## 4H-SiC, Rh(C) defect, polytype 4H, cubic (k) C site, charge state +1, direction-averaged, carrier scattering of phonons omitted
HSE06 (partly with r²SCAN force constants) + T-matrix and Boltzmann transport results
remark: the same calculation in r2SCAN missed its lab check on dopants that give free carriers; the defect's scattering is probably a little low; from a small supercell, whose images affect the defect strongly
threshold defect concentration (lowering the lattice thermal conductivity at 300 K by 10%): 1.2e+18 cm⁻³
threshold defect concentration (lowering the lattice thermal conductivity at 300 K by 50%): 2.9e+19 cm⁻³

## α-Al2O3, Rh(Al) defect, defect charge q = 0, orientation-averaged
r²SCAN + T-matrix and Boltzmann transport results
remark: this method missed its lab check
threshold defect concentration (lowering the lattice thermal conductivity at 300 K by 10%): 3.7e+19 cm⁻³
threshold defect concentration (lowering the lattice thermal conductivity at 300 K by 50%): 6.2e+20 cm⁻³

## c-BAs, Sb(B) defect, charge state +1, 1 unpaired electron, free-carrier scattering neglected
HSE06 (partly with r²SCAN force constants) + T-matrix and Boltzmann transport results
remark: the same calculation in r2SCAN missed its lab check on dopants that give free carriers; leaves out scattering by the defect's spin or reorientation; from a small supercell, whose images affect the defect strongly
threshold defect concentration (lowering the lattice thermal conductivity at 300 K by 10%): 4.2e+17 cm⁻³
threshold defect concentration (lowering the lattice thermal conductivity at 300 K by 50%): 4.4e+18 cm⁻³